[r2SCAN-D4//ωB97X-D3(BJ)] the gas-phase dissociation NbOF3 → NbOF2 + F (remark: not checked against measurements): BDE at 0 K = 6.30 eV
[ωB97M-V//ωB97X-D3(BJ)] gas-phase dissociation BMeCl2 → BMeCl + Cl (remark: not checked against measurements): BDE at 0 K = 5.29 eV
[PBE0-D3(BJ)//ωB97X-D3(BJ)] the gas-phase dissociation As(CF3) → As + CF3 (remark: not checked against measurements): BDE at 0 K = 2.29 eV
[CCSD(T)//ωB97X-D3(BJ)] gas-phase dissociation SiCl3(NMe2) → SiCl3 + NMe2 (remark: not checked against measurements): BDE at 0 K = 4.25 eV